First-principles data

A single arsenic impurity atom in D024 TiPd3 was studied in DFT (r2SCAN) (remark: it replaces Ti), where its solution enthalpy at the solid solubility limit equals 0.77 eV and its change in volume on solute incorporation equals 1.6 Å³ per solute atom.
A single hafnium impurity atom in SrCu4Sn2 (I4/mcm) was studied in DFT (r2SCAN) (remark: it replaces Sr), where its solution enthalpy at the solid solubility limit equals 1.49 eV, its change in volume on solute incorporation equals -12.7 Å³ per solute atom and its μ_solute equals 0.5 μB.
Within DFT (r2SCAN), a dilute Si solute in CrB-type VB (Cmcm) (remark: it replaces B) is found to have a solution enthalpy at the solid solubility limit of 1.60 eV and a change in volume on solute incorporation of 8.2 Å³ per solute atom.
A dilute Ir solute in Mn2CoSn (Imm2) was studied in DFT (r2SCAN) (remark: it replaces Sn), where its solution enthalpy at the solid solubility limit equals -0.33 eV, its change in volume on solute incorporation equals -7.4 Å³ per solute atom and its μ_solute equals 0.3 μB.
A single antimony impurity atom in zirconium disilicide (Cmcm) was studied in DFT (r2SCAN) (remark: it replaces Si), where its solution enthalpy at the solid solubility limit equals 0.78 eV and its change in volume on solute incorporation equals 10.2 Å³ per solute atom.
A dilute Mn solute in CoSn3 (Cmce) was studied in DFT (r2SCAN) (remark: it replaces Co), where its solution enthalpy at the solid solubility limit equals 0.51 eV, its change in volume on solute incorporation equals 8.8 Å³ per solute atom and its μ_solute equals 3.5 μB.
A single germanium impurity atom in NiCu7 (Fm-3m) was studied in DFT (r2SCAN) (remark: it replaces Cu), where its solution enthalpy at the solid solubility limit equals 0.70 eV and its change in volume on solute incorporation equals 3.0 Å³ per solute atom.
A single yttrium impurity atom in L12 TiPt3 was studied in DFT (r2SCAN) (remark: it replaces Ti), where its solution enthalpy at the solid solubility limit equals 0.07 eV and its change in volume on solute incorporation equals 8.2 Å³ per solute atom.
Within DFT (r2SCAN), a dilute Ga solute in YNi2Si (Pnma) (remark: it replaces Si) is found to have a solution enthalpy at the solid solubility limit of 0.07 eV and a change in volume on solute incorporation of 3.2 Å³ per solute atom.
A single selenium impurity atom in η2-CuAl was studied in DFT (r2SCAN) (remark: it replaces Al), where its solution enthalpy at the solid solubility limit equals 2.82 eV and its change in volume on solute incorporation equals 6.8 Å³ per solute atom.
A single silver impurity atom in orthorhombic dinickel germanide was studied in DFT (r2SCAN) (remark: it replaces Ge), where its solution enthalpy at the solid solubility limit equals 1.11 eV and its change in volume on solute incorporation equals 3.7 Å³ per solute atom.
Within DFT (r2SCAN), a single copper impurity atom in ErMnNi4 (F-43m) (remark: it replaces Ni) is found to have a solution enthalpy at the solid solubility limit of 0.09 eV and a change in volume on solute incorporation of 1.3 Å³ per solute atom.
Dilute O on the N site (O_N) in epsilon-diiron nitride was studied in DFT (r2SCAN), where its solution enthalpy at the solid solubility limit equals 1.23 eV, its change in volume on solute incorporation equals 3.9 Å³ per solute atom and its μ_solute equals 0.1 μB.
A single manganese impurity atom in FeNi8 (I4/mmm) was studied in DFT (r2SCAN) (remark: it replaces Fe), where its solution enthalpy at the solid solubility limit equals 0.14 eV, its change in volume on solute incorporation equals 1.3 Å³ per solute atom and its μ_solute equals 3.4 μB.
A single manganese impurity atom in NbCoAs (Pnma) was studied in DFT (r2SCAN) (remark: it replaces Nb), where its solution enthalpy at the solid solubility limit equals 0.11 eV, its change in volume on solute incorporation equals -2.0 Å³ per solute atom and its μ_solute equals 3.8 μB.
A dilute Si solute in alpha-Ta2C (P-3m1) was studied in DFT (r2SCAN) (remark: it replaces C), where its solution enthalpy at the solid solubility limit equals 3.30 eV, its change in volume on solute incorporation equals 10.5 Å³ per solute atom and its strongest impurity–vacancy binding energy (vacancy on a neighbouring site) equals 0.18 eV.
Within DFT (r2SCAN), a dilute Si solute in Ti2Ag (I4/mmm) (remark: it replaces Ag) is found to have a solution enthalpy at the solid solubility limit of 1.37 eV and a change in volume on solute incorporation of -4.1 Å³ per solute atom.
Within DFT (r2SCAN), a single silicon impurity atom in epsilon1-tricopper germanide (Pmmn) (remark: it replaces Ge) is found to have a solution enthalpy at the solid solubility limit of 0.13 eV and a change in volume on solute incorporation of -2.9 Å³ per solute atom.
Within DFT (r2SCAN), a dilute P solute in WCo3 (P-6m2) (remark: it replaces W; Another defect let the crystal relax to a form that is 4 meV per atom lower, so the crystal may be unstable, though in a metal so small a gain may come from the sampling of k-points) is found to have a solution enthalpy at the solid solubility limit of -1.39 eV and a change in volume on solute incorporation of -6.0 Å³ per solute atom.
Within DFT (r2SCAN), a dilute Se solute in Y3Pd2Si3 (Cmcm) (remark: it replaces Si) is found to have a solution enthalpy at the solid solubility limit of 1.39 eV and a change in volume on solute incorporation of 1.7 Å³ per solute atom.
A single tellurium impurity atom in cubic niobium(III) nitride was studied in DFT (r2SCAN) (remark: it replaces N), where its solution enthalpy at the solid solubility limit equals 6.49 eV and its change in volume on solute incorporation equals 23.5 Å³ per solute atom.
A single silicon impurity atom in CuAu-I-type MnIr was studied in DFT (r2SCAN) (remark: it replaces Mn), where its solution enthalpy at the solid solubility limit equals 0.20 eV and its change in volume on solute incorporation equals -0.1 Å³ per solute atom.
A dilute Si solute in Ru3IrO8 (Immm) was studied in DFT (r2SCAN) (remark: it replaces Ir), where its solution enthalpy at the solid solubility limit equals 1.35 eV and its change in volume on solute incorporation equals -8.0 Å³ per solute atom.
Within DFT (r2SCAN), dilute O on the N site (O_N) in Nb4N5 (I4/m) is found to have a solution enthalpy at the solid solubility limit of 1.05 eV and a change in volume on solute incorporation of 1.1 Å³ per solute atom.